DFT results

orthorhombic AuRhSr₃Ba in No. 25 | r²SCAN | mean Ba–neighbor distance (10 nearest neighbors) 3.587 angstrom
BaSrNb4O12 in P2/m | r²SCAN | mean Ba–neighbor distance (10 nearest neighbors) 2.824 angstrom | mean Sr–neighbor distance (10 nearest neighbors) 2.780 angstrom